MFM capacitor at V = 0 (film: Pca21 Hf0.5Zr0.5O2 (001), both electrodes: W (110)), 8 cation layers thick, ordered alloy, bcc W strained to match the film, abrupt single-domain model, polarization referenced to cubic fluorite, top interface with all outermost cations replaced by Y and 1/2 O removed per outermost cation, polarization pointing away from that interface by LDA on r²SCAN+rVV10 geometries (remark: not checked against measurements) -> through-thickness electric field in the film (positive along P, negative against it) -3.4 MV/cm
(0001) slab of AlN in the wurtzite structure between the NbO2 faces of shorted SrNbO3(001) electrodes, 8 cation layers thick, cubic perovskite SrNbO3 strained to match the film, single domain with abrupt interfaces by RPBE on r²SCAN+rVV10 geometries (remark: not checked against measurements; the electrode is strained by up to 5.7%; an electrode reconstructed) -> through-thickness electric field in the film (positive along P, negative against it) -2.1 MV/cm
wurtzite Al0.67Sc0.33N(0001) capacitor with short-circuited Mo(110) electrodes, 8 cation planes thick, ordered alloy with zigzag chains of the rarer cation, bcc Mo strained to fit the film, abrupt single-domain model, with 2/3 N added for each outermost cation at its top interface, polarized toward the top interface by PBEsol on r²SCAN+rVV10 geometries (remark: not checked against measurements) -> through-thickness electric field in the film (positive along P, negative against it) 3.0 MV/cm
a shorted capacitor of polar (Pca21) Hf0.5Zr0.5O2 (001) between Mo(110) electrodes, 8 cation planes thick, ordered alloy, bcc Mo strained to fit the film, abrupt single-domain model, polarization counted from cubic fluorite, with 1 O removed for each outermost cation at its top interface, polarized toward the top interface by r²SCAN+rVV10 (remark: not checked against measurements) -> through-thickness electric field in the film (positive along P, negative against it) -5.8 MV/cm
(0001) slab of AlN in the wurtzite structure between the RuO2 faces of shorted SrRuO3(001) electrodes, 8 cation planes thick, cubic perovskite SrRuO3 strained to fit the film, single domain by r²SCAN+rVV10 (remark: not checked against measurements; an electrode reconstructed; an interface reacted; sensitive to spin) -> through-thickness electric field in the film (positive along P, negative against it) -5.1 MV/cm
CoSi2(001)/Pca2_1-Hf0.5Zr0.5O2(001)/CoSi2(001) junction in short circuit with Si termination of both electrodes, t = 16 cation layers, ordered alloy, fluorite CoSi2 strain-matched to the film, abrupt monodomain model, P = 0 for cubic fluorite by LDA on r²SCAN+rVV10 geometries (remark: not checked against measurements; the electrode is strained by up to 5.1%) -> through-thickness electric field in the film (positive along P, negative against it) 0.0 MV/cm
a shorted capacitor of tetragonal (P4mm) PbTiO3 (001) between Pt(001) electrodes, 21 cation planes thick, ending in TiO2, fcc Pt strained to fit the film, abrupt single-domain model by LDA on r²SCAN+rVV10 geometries (remark: not checked against measurements; a band edge may be pinned at the Fermi level) -> through-thickness electric field in the film (positive along P, negative against it) -1.1 MV/cm
ZrN/o-Hf0.5Zr0.5O2/ZrN stack in short circuit ((001)-oriented Pca2_1 film, Zr-terminated (111) electrodes), film thickness 8 cation planes, ordered cation arrangement, misfit strain taken up by rock-salt ZrN, sharp interfaces, no domain walls, P measured from cubic fluorite by LDA on r²SCAN+rVV10 geometries (remark: not checked against measurements; the electrode is strained by up to 6.7%; a band edge is near the Fermi level in r2SCAN+rVV10, so carriers may spill into the film) -> through-thickness electric field in the film (positive along P, negative against it) -2.9 MV/cm
a shorted capacitor of polar (Pca21) Hf0.5Zr0.5O2 (001) between Ru(0001) electrodes, 8 cation planes thick, ordered alloy, hcp Ru strained to fit the film, abrupt single-domain model, polarization counted from cubic fluorite by PBEsol on r²SCAN+rVV10 geometries (remark: not checked against measurements; the electrode is strained by up to 5.9%) -> through-thickness electric field in the film (positive along P, negative against it) 1.1 MV/cm
short-circuited TiN(111)/Al0.67Sc0.33N(0001)/TiN(111) capacitor with a wurtzite film and Ti-terminated electrodes, 8 cation planes thick, ordered alloy with zigzag chains of the rarer cation, rock-salt TiN strained to fit the film, abrupt single-domain model, with 1 N added for each outermost cation at its top interface, polarized toward the top interface by TASK on r²SCAN+rVV10 geometries (remark: not checked against measurements; the electrode is strained by up to 5.6%) -> through-thickness electric field in the film (positive along P, negative against it) 8.9 MV/cm
P4mm PbZr0.5Ti0.5O3(001) ferroelectric capacitor with SrO-terminated SrRuO3(001) top and bottom electrodes in short circuit, 17 cation planes thick, ending in (Zr,Ti)O2, ordered alloy, cubic perovskite SrRuO3 strained to fit the film, abrupt single-domain model by LDA on r²SCAN+rVV10 geometries (remark: not checked against measurements; sensitive to spin; a band edge is near the Fermi level in r2SCAN+rVV10, so carriers may spill into the film) -> through-thickness electric field in the film (positive along P, negative against it) -5.4 MV/cm
(001)-oriented ferroelectric BaTiO3 film (P4mm) sandwiched between short-circuited TiC(001) electrodes, 16 cation planes thick, ending in TiO2 below and BaO above, rock-salt TiC strained to fit the film, abrupt single-domain model, polarized away from the top interface by LDA on r²SCAN+rVV10 geometries (remark: not checked against measurements; the electrode is strained by up to 8.2%; sensitive to the k-mesh; carriers spilled into the film in r2SCAN+rVV10, so barriers and fields reflect a pinned band edge, not the interface) -> through-thickness electric field in the film (positive along P, negative against it) 0.1 MV/cm
TiC/o-Hf0.5Zr0.5O2/TiC stack in short circuit ((001)-oriented Pca2_1 film, Ti-terminated (111) electrodes), film thickness 8 cation planes, ordered cation arrangement, misfit strain taken up by rock-salt TiC, sharp interfaces, no domain walls, P measured from cubic fluorite by RPBE on r²SCAN+rVV10 geometries (remark: not checked against measurements; the film became distorted at an interface) -> through-thickness electric field in the film (positive along P, negative against it) -1.3 MV/cm
P4mm BaTiO3(001) ferroelectric capacitor with MoO2-terminated SrMoO3(001) top and bottom electrodes in short circuit, single-domain BaO-terminated slab, 17 cation layers thick, cubic perovskite SrMoO3 constrained to the slab's in-plane lattice, abrupt contacts by RPBE on r²SCAN+rVV10 geometries (remark: not checked against measurements; carriers spilled into the film in r2SCAN+rVV10, so barriers and fields reflect a pinned band edge, not the interface) -> through-thickness electric field in the film (positive along P, negative against it) -1.6 MV/cm
wurtzite GaN(0001) sandwiched between short-circuited Zr-terminated ZrB2(0001) electrodes, 8-cation-plane slab, ZrB2 in the AlB2 structure epitaxially strained to the slab, atomically abrupt contacts, no domain walls by LDA on r²SCAN+rVV10 geometries (remark: not checked against measurements; carriers spilled into the film in r2SCAN+rVV10, so barriers and fields reflect a pinned band edge, not the interface) -> through-thickness electric field in the film (positive along P, negative against it) 7.7 MV/cm
a shorted capacitor of polar (Pca21) HfO2 (111) between V-ended VN(111) electrodes, 6 cation planes thick, rock-salt VN strained to fit the film, abrupt single-domain model, polarization counted from cubic fluorite by LDA on r²SCAN+rVV10 geometries (remark: not checked against measurements; the electrode is strained by up to 7.3%; an electrode reconstructed) -> through-thickness electric field in the film (positive along P, negative against it) 0.9 MV/cm
a shorted capacitor of wurtzite Ga0.67Sc0.33N (0001) between N-ended MoN(0001) electrodes, 8 cation planes thick, ordered alloy with zigzag chains of the rarer cation, NiAs-type MoN strained to fit the film, abrupt single-domain model by RPBE on r²SCAN+rVV10 geometries (remark: not checked against measurements; an electrode reconstructed) -> through-thickness electric field in the film (positive along P, negative against it) -1.2 MV/cm
tetragonal BaTiO3(001) thin film (space group P4mm) with platinum (001) top and bottom electrodes shorted together, 17 cation layers, TiO2-terminated, -3% biaxial strain, fcc Pt strained to match the film, abrupt interfaces, single domain by RPBE on r²SCAN+rVV10 geometries (remark: not checked against measurements; a band edge is near the Fermi level in r2SCAN+rVV10, so carriers may spill into the film) -> through-thickness electric field in the film (positive along P, negative against it) -1.8 MV/cm
tetragonal KNbO3(001) thin film (space group P4mm) with aluminum (001) top and bottom electrodes shorted together, 17 cation planes thick, ending in KO, fcc Al strained to fit the film, abrupt single-domain model by RPBE on r²SCAN+rVV10 geometries (remark: not checked against measurements; an electrode reconstructed; sensitive to the k-mesh; carriers spilled into the film in r2SCAN+rVV10, so barriers and fields reflect a pinned band edge, not the interface) -> through-thickness electric field in the film (positive along P, negative against it) -0.8 MV/cm
MFM capacitor at V = 0 (film: Pca21 Hf0.5Zr0.5O2 (001), both electrodes: Pd (111)), idealized single-domain stack with sharp interfaces, ordered alloy film of 8 cation planes, its in-plane lattice imposed on cubic close-packed Pd, polarization taken as the change from cubic fluorite by RPBE on r²SCAN+rVV10 geometries (remark: not checked against measurements; the electrode is strained by up to 5.4%) -> through-thickness electric field in the film (positive along P, negative against it) 1.7 MV/cm
a shorted capacitor of tetragonal (P4mm) PbTiO3 (001) between SrO-ended SrRuO3(001) electrodes, 21 cation planes thick, ending in TiO2, cubic perovskite SrRuO3 strained to fit the film, abrupt single-domain model by r²SCAN+rVV10 (remark: not checked against measurements; sensitive to spin; carriers spilled into the film in r2SCAN+rVV10, so barriers and fields reflect a pinned band edge, not the interface) -> through-thickness electric field in the film (positive along P, negative against it) -4.4 MV/cm
short-circuited NiSi2(110)/wurtzite AlN(0001)/NiSi2(110) capacitor, film thickness 8 cation planes, fluorite NiSi2 electrodes strained to the film, sharp interfaces, single domain by LDA on r²SCAN+rVV10 geometries (remark: not checked against measurements; an electrode reconstructed) -> through-thickness electric field in the film (positive along P, negative against it) 3.3 MV/cm
WSi2(001)/Pca2_1-HfO2(001)/WSi2(001) junction in short circuit with Si termination of both electrodes, 8 cation planes thick, tetragonal WSi2 strained to fit the film, abrupt single-domain model, polarization counted from cubic fluorite by RPBE on r²SCAN+rVV10 geometries (remark: not checked against measurements) -> through-thickness electric field in the film (positive along P, negative against it) 3.7 MV/cm
WN/o-Hf0.5Zr0.5O2/WN stack in short circuit ((111)-oriented Pca2_1 film, W-terminated (0001) electrodes), ferroelectric: ordered alloy, 6 cation layers, single domain, electrodes: NiAs-type WN strained to the ferroelectric, interfaces: abrupt, polarization reference: cubic fluorite by LDA on r²SCAN+rVV10 geometries (remark: not checked against measurements) -> through-thickness electric field in the film (positive along P, negative against it) 3.8 MV/cm
wurtzite AlN(0001) sandwiched between short-circuited N-terminated MoN(0001) electrodes, 8-cation-plane slab, MoN in the NiAs structure epitaxially strained to the slab, atomically abrupt contacts, no domain walls by LDA on r²SCAN+rVV10 geometries (remark: not checked against measurements; an electrode reconstructed) -> through-thickness electric field in the film (positive along P, negative against it) 4.0 MV/cm
a shorted capacitor of tetragonal (P4mm) KNbO3 (001) between NbO2-ended SrNbO3(001) electrodes, 17 cation planes thick, ending in KO, cubic perovskite SrNbO3 strained to fit the film, abrupt single-domain model, polarity named as it started by PBEsol on r²SCAN+rVV10 geometries (remark: not checked against measurements; the film lost most of its polarization as it relaxed; sensitive to the k-mesh; carriers spilled into the film in r2SCAN+rVV10, so barriers and fields reflect a pinned band edge, not the interface; rough, as the potential in the film isn't linear) -> through-thickness electric field in the film (positive along P, negative against it) 0.0 MV/cm
(0001)-oriented wurtzite-type AlN between Zr(0001) electrodes at zero bias, 8 cation planes thick, hcp Zr strained to fit the film, single domain by TASK on r²SCAN+rVV10 geometries (remark: not checked against measurements; an electrode reconstructed; an interface reacted) -> through-thickness electric field in the film (positive along P, negative against it) 3.4 MV/cm
short-circuited W(110)/ZrO2(001)/W(110) capacitor with a monoclinic (P21/c) film, 8 cation planes thick, clamped to the polar phase's lattice, twofold axis a along the polar phase's long axis, bcc W strained to fit the film, abrupt single-domain model by RPBE on r²SCAN+rVV10 geometries (remark: not checked against measurements) -> absolute value of the out-of-plane field Ez in the film 0.0 MV/cm
a shorted capacitor of wurtzite AlN (0001) between Ta-ended TaC(111) electrodes, 8 cation planes thick, rock-salt TaC strained to fit the film, abrupt single-domain model by PBEsol on r²SCAN+rVV10 geometries (remark: not checked against measurements) -> through-thickness electric field in the film (positive along P, negative against it) -4.5 MV/cm
short-circuited TiN(111)/GaN(0001)/TiN(111) capacitor with a wurtzite film and Ti-terminated electrodes, 8-cation-layer monodomain film, abrupt interfaces, NaCl-type TiN strained to match by LDA on r²SCAN+rVV10 geometries (remark: not checked against measurements; the electrode is strained by up to 6.6%; carriers spilled into the film in r2SCAN+rVV10, so barriers and fields reflect a pinned band edge, not the interface) -> through-thickness electric field in the film (positive along P, negative against it) 3.2 MV/cm
MFM capacitor at V = 0 (film: Pca21 HfO2 (001), both electrodes: Ag (111)), 8 cation monolayers, single-domain state, abrupt contacts to face-centred cubic Ag strained onto the film, P defined relative to centrosymmetric cubic fluorite by PBEsol on r²SCAN+rVV10 geometries (remark: not checked against measurements) -> through-thickness electric field in the film (positive along P, negative against it) -2.2 MV/cm
tetragonal PbTiO3(001) thin film (space group P4mm) with chromium (001) top and bottom electrodes shorted together, single-domain PbO-terminated slab, 17 cation layers thick, bcc Cr constrained to the slab's in-plane lattice, abrupt contacts by r²SCAN+rVV10 (remark: not checked against measurements; carriers spilled into the film in r2SCAN+rVV10, so barriers and fields reflect a pinned band edge, not the interface) -> through-thickness electric field in the film (positive along P, negative against it) 0.5 MV/cm